RPBE run on O at the Σ5 (310)[001] symmetric tilt grain boundary in bcc Mo, 1.27 solute atoms per nm² (remark: the same calculation in r2SCAN missed its lab check) finished: E_seg at the most stable site (reference: most stable site in bulk Mo, negative = bound) = -1.96 eV
r²SCAN + a Boltzmann size-effect model run on YCo2Si2 (I4/mmm), (101) surface orientation, in-plane transport direction orthogonal to [010], no grain boundaries, purely diffuse surface scattering (remark: not checked against measurements; its bulk resistivity comes from a calculation that missed its lab check) finished: film resistivity ρ at t = 5 nm, T = 295 K = 18.7 uOhm cm, film resistivity ρ at t = 10 nm, T = 295 K = 14.0 uOhm cm, film resistivity ρ at t = 20 nm, T = 295 K = 11.5 uOhm cm
scalar-relativistic r²SCAN run on isolated neutral Y–Tl atom pair, for the lowest state found, signed by the polarity of the thallium end finished: electric dipole moment at an internuclear distance of 0.35 Å = -1.06 D, electric dipole moment at an internuclear distance of 0.4 Å = -4.50 D, electric dipole moment at an internuclear distance of 0.45 Å = -1.21 D, electric dipole moment at an internuclear distance of 0.5 Å = -1.84 D, electric dipole moment at an internuclear distance of 0.6 Å = -4.98 D, electric dipole moment at an internuclear distance of 0.7 Å = -5.77 D
transition-state theory on ωB97M(2)//PBE0-D3(BJ) with Lindemann falloff run on gas-phase reaction Al(MeCp)(CH3)2 → AlH(CH3)2 + cyclo[C(CH2)CHCHCHCH] (remark: the same calculation in ωB97M-V missed its lab check on main-group rates; the saddle lies below the separated products; a bond opens before this saddle, over an unknown barrier) finished: log10 of the upper limit to the rate constant in s⁻¹ at 300 °C in 100 Pa of N2 = -4.6
ωB97M-V//ωB97X-D3(BJ) run on gas-phase dissociative ionization e⁻ + Hf(iPr)Cl3 → HfCl3⁺ + iPr + 2 e⁻ (remark: not checked against measurements) finished: thermochemical threshold at 0 K = 10.82 eV
r²SCAN+rVV10 run on atomic O adsorbed on GaN(0001), with three F for every four top Ga atoms, adsorbate loading of 0.95 per nm² (remark: the slab has an unscreened polarization field; a bond of the surface opens) finished: deformation energy of the substrate = 1.40 eV, adsorbate-slab interaction energy, excluding deformation energies = -4.32 eV, non-local dispersion part of the adsorption energy = -0.14 eV, change in zero-point energy upon adsorption = 0.08 eV, highest harmonic vibrational frequency of the adsorbate = 833 1/cm
HSE06-D3//r²SCAN+rVV10 run on Al(NEt2)3 adsorbed on hydroxylated α-Al2O3(0001), with 15.3 bridging OH per nm², associative (non-dissociative) adsorption at 0.73 nm⁻² (remark: not checked against measurements; counts from the monomer, though the vapour can be largely dimers; a bond of the surface opens) finished: energy of adsorption, negative when adsorption is favorable = -1.87 eV
HISS run on O vacancy in the vicinity of the a-SiO2/a-Al2O3 interface, interface 2, depth 0.1 Å into a-SiO2, CN(Al) = 1, CN(Si) = 1, Fermi energy at the a-Al2O3 VBM, molecular O2 as reference (remark: one site in one model; includes a wider rearrangement of the stack; not checked against measurements) finished: E^f (q = +1) = 3.58 eV
rev-vdW-DF2 run on clean Ru(0001) single-crystal surface, ordered monolayer of the thiol C12H23F3S (R-SH → RS* + ½ H2, R = 12,12,12-trifluorododecyl), 2-molecule cell, 4.54 molecules/nm² (remark: this kind of calculation missed its lab check) finished: SAM thickness (uncoated surface's top atom to molecules' top atom, H atoms excluded) = 14.9 Å
PBE0-D3(BJ)//ωB97X-D3(BJ) run on gas-phase EI fragmentation NbI2 + e⁻ → [NbI]⁺ + I + 2e⁻ (remark: not checked against measurements; includes a large, rough spin-orbit shift) finished: thermochemical threshold at 0 K = 10.56 eV
r²SCAN run on O-vacancy defect with SH added, near the a-Al2O3/a-InGaZnO4 heterointerface, z = 0.6 Å into amorphous Al2O3, with z = 0 at interface 1 (remark: one site in one model; a lower structure may be missing; the passivant doesn't stay bonded at the defect; not checked against measurements) finished: BE relative to a free SH radical (positive = bound), charge state +2 initial and final = -0.56 eV, binding energy with respect to the gas-phase SH radical (positive when bound) for a Fermi level in the middle of the amorphous InGaZnO4 band gap = 0.34 eV
HSE06 run on H interstitial in amorphous In-Ga-Zn-O (In:Ga:Zn = 10:1:1), model 1 (177 atoms/cell), Fermi level at EC, reservoir ½H2 (remark: a learned potential made the glass; the activation energy is too high, to judge by measurements) finished: E_f + Em (lowest formation energy, long-range migration barrier), q = +1 = -0.15 eV
ωB97M-V//ωB97X-D3(BJ) run on gaseous Mo(NtBu)2(NH2)2, name: diamidobis(tert-butylimido)molybdenum (remark: not checked against measurements) finished: vertical IE = 8.03 eV, IE_ad = 7.47 eV, adiabatic electron affinity (AEA) = 0.46 eV, vertical photodetachment energy of the anion = 1.76 eV
r²SCAN + Boltzmann transport with a constant relaxation time run on monoclinic Nb6C5 (C2/m), structure optimized with r2SCAN, axes chosen so that b > a > c (remark: this method missed its lab check on Hall coefficients for a constant mean free path) finished: 295 K ordinary Hall coeff. (low field, avg. over directions, − for electrons, + for holes) = -1.77 ×10⁻¹⁰ m³/C
B2GP-PLYP-D3(BJ)//ωB97X-D3(BJ) run on gaseous MgCpH, name: (cyclopentadienyl)hydridomagnesium (remark: not checked against measurements; more diffuse functions might bind the anion more; the ion is at best metastable) finished: adiabatic electron affinity (AEA) = -0.23 eV, vertical photodetachment energy of the anion = 0.19 eV
ωB97M-V//PBE0-D3(BJ) run on gas-phase reaction CH3CH(CH3)CH(CH3)CH3 → CH3CH(CH3)CHCH3 + CH3 (remark: not checked against measurements) finished: ΔrH(298 K) = 364.0 kJ mol⁻¹
ωB97M-V//r²SCAN+rVV10 run on amorphous HfO2 with 6.7 OH per 100 Å² of surface, methoxo(methyl)bis(methylcyclopentadienyl)hafnium adsorbed on a full inhibitor layer of butylphosphonic acid (bound by BuPO3H2 + OH* → PC4H10O3* + H2O; 3.3 per nm²), less one molecule per cell,, A = 1.19 nm² per cell (remark: not checked against measurements; one patch of a glass that a learned potential made) finished: E_ads of the molecule (negative = bound) = -1.24 eV
PBEsol + non-self-consistent spin-orbit coupling on rescaled r²SCAN geometries run on WSi2 (I4/mmm), freestanding (101) thin film (t = 2.97 nm), 30 atomic layers thick, terminated on each side by Si 0.99 Å above the next W plane before relaxation, current in the [010] direction at 300 K (remark: not checked against measurements) finished: conductance per unit width in the ballistic limit = 10.3 G₀/nm, G_ballistic/A = 0.270 ×10¹⁵ S/m², bulk-normalized ballistic conductance per area = 2.06, conductivity ratio σ/σ_bulk assuming equal, constant relaxation times = 1.29
PBEsol on r²SCAN+rVV10 geometries run on rutile TiO2/SiO2 (001) superlattice, alternating 5 and 1 cation layers, zero stress, space group C2/m, ideal rutile axes with a ≤ b (remark: this method missed its lab check) finished: optical relative permittivity parallel to a = 6.58, ε^∞_bb = 6.58, high-frequency dielectric constant along c = 7.86
HSE06-D3//r²SCAN+rVV10 run on adsorbed SOCl2 on alpha-quartz SiO2(0001), 9.7 geminal SiOH/nm², associative (non-dissociative) adsorption at 0.70 nm⁻² (remark: the same calculation in r2SCAN+rVV10 missed its lab check) finished: energy of adsorption, negative when adsorption is favorable = -0.38 eV
GGA-PBEsol run on a 3-atom Cu cluster on bare RuO2(110), unreacted with the surface (remark: the same calculation in r2SCAN+rVV10 missed its lab check; the slab's magnetism may be an artefact) finished: energy of the heaped or upright form less the flat-lying form = 0.28 eV
GGA-PBEsol run on Pca2₁ ZrO2 with 3.12% Sr on cation sites, compensated by vacancies on 1.56% of O sites, film orientation (001), biaxial strain +1%, alloy model: one Zr31SrO63 SQS, domain state: single, tensor axes: 1 = long axis, 3 = P direction from the fluorite reference (remark: not checked against measurements) finished: effective d33 of a film clamped by its substrate, along the film normal = -5.31 pm/V
r²SCAN run on diffusion of the Si vacancy along the (101) twin boundary in MnP-type NiSi (remark: not checked against measurements) finished: point-defect segregation energy from bulk NiSi (negative if exothermic) = 0.07 eV
r²SCAN run on Gd-doped wurtzite AlN with Gd on 8.33% of cation sites, film orientation (0001), 0% biaxial strain, Al44Gd4N48 simulation cell, one quasi-random structure (remark: not checked against measurements) finished: open-circuit longitudinal sound velocity along the c axis = 9.59 km/s
transition-state theory on r²SCAN+rVV10 run on clean (110) facet of W, reaction HfCp(NMe2)3 → C11H22HfN3* + H* (by C-H scission; HfCp(NMe2)3 = (cyclopentadienyl)tris(dimethylamido)hafnium) at a full inhibitor layer of benzenethiol (bound by PhSH → C6H5* + S* + ½ H2; 2.0 per nm²), at a gas pressure of 10 Pa, in a 1.48 nm² simulation cell (remark: not checked against measurements; with estimated vibrations) finished: Arrhenius activation energy at 250 °C, relative to the adsorbed state = 0.46 eV, log₁₀ of the Arrhenius prefactor for the surface reaction starting from the adsorbed state, in s⁻¹, at 250 °C = 8.2, log10[k(250 °C)/s⁻¹] for the adsorbed precursor state reacting = 3.7, log10 of the reaction probability at 250 °C = -6.4
r²SCAN run on Cu (Fm-3m), freestanding (110) thin film (t = 1.14 nm), 9 monolayers (remark: this method missed its lab check on elements' work functions) finished: electron work function = 4.29 eV
scalar-relativistic CCSD(T) run on an isolated pair of neutral Ti and Mo atoms, lowest electronic state found, head-on collision, by centre-of-mass energy (remark: not checked against measurements) finished: apsis of the collision at 1000 eV = 0.580 Å, apsis of the collision at 3000 eV = 0.3992 Å
RPBE//r²SCAN+rVV10 run on non-crystalline AlOF, reaction Al(C2H5)3* → Al vacancy + Al(C2H5)3(g) at a top Al atom (originally bonded to 4 F and 2 O), on a reconstructed surface, cell area 1.39 nm² (remark: not checked against measurements; a state may be metastable; one site of one small amorphous model) finished: etch product desorption energy = 0.07 eV
HSE06 on r²SCAN geometries run on reduced-density amorphous InGaZnO4 (ρ = 5.24 g cm⁻³), O atom (bonded to 1 In and 2 Ga at 1.83 to 2.17 Å), pristine, quenched model 7 (remark: such values missed their lab check; a learned potential made the glass; the sign means little, as η is near 1) finished: ¹⁷O QCC (C_Q) = 5.13 MHz
r²SCAN run on Σ13 (510)[001] symmetric tilt grain boundary in diamond-cubic Si (remark: from thin grains and few k-points, so it can be tenths of an eV off; a lower structure may exist) finished: highest occupied level relative to the bulk VBM = -0.27 eV, lowest unoccupied state relative to the bulk CB minimum = 0.01 eV
HSE06 run on B and La co-doped wurtzite AlN (12.5% and 12.5% of cation sites, respectively), σ = 0, single SQS configuration, Al36B6La6N48 (remark: the same calculation in r2SCAN+rVV10 missed its lab check) finished: ion-clamped dielectric constant perpendicular to c = 4.80, high-frequency dielectric constant parallel to the c axis = 4.90
PBE0-D3(BJ)//ωB97X-D3(BJ) run on reaction RuH(CO)3(g) + e⁻ → RuH(CO)2⁻(g) + CO(g) (remark: not checked against measurements) finished: thermochemical threshold at 0 K = 0.05 eV